gas-phase reaction CuI + SiH3 → Cu + SiH3I
functional: r2SCAN-D4//ωB97X-D3(BJ)
remark: the same calculation in ωB97M-V missed its lab check on transition metals' reaction enthalpies
H(products) − H(reactants) at 298 K: -26.2 kJ mol⁻¹

gas-phase reaction cyclo[C(CH2CH3)CH2CH2CH2CH] → cyclo[C(CH2CH3)CH2CH2CHCH] + H
functional: RPBE//PBE0-D3(BJ)
remark: not checked against measurements
298 K enthalpy of reaction: 317.2 kJ mol⁻¹

gas-phase reaction PH2(OiPr) → PH + iPrOH
functional: r2SCAN-D4//PBE0-D3(BJ)
remark: not checked against measurements
molar enthalpy of reaction, Δ_rH_m, at 298 K: 210.2 kJ mol⁻¹

gas-phase reaction MoCl4(PMe3)2 + H2 → MoHCl3(PMe3)2 + HCl
functional: ωB97M(2)//PBE0-D3(BJ)
remark: not checked against measurements
molar enthalpy of reaction, Δ_rH_m, at 298 K: 87.2 kJ mol⁻¹